Computed values

RbFeO₆I [P312], (112̄0) surface, 5.0 Å film by HSE06 hybrid DFT -> magnetization M 0.44 Bohr magnetons per atom
MgHf₂S₄ [C2/m], (001) surface, 16.4 Å film by GGA-PBEsol -> density of states N(E) averaged over approximately EF ± 0.2 eV 0.329 states/eV per atom
SrTa₂O₆ [P3̄1m], (112̄0) surface, 10.6 Å film by r2SCAN meta-GGA -> surface energy γ 1.01 J m⁻²
Zr₂N₂O [I4/mmm] by SevenNet-0 (machine-learned potential) -> softest optical mode frequency at q = 0 (negative if unstable) 137.9 1/cm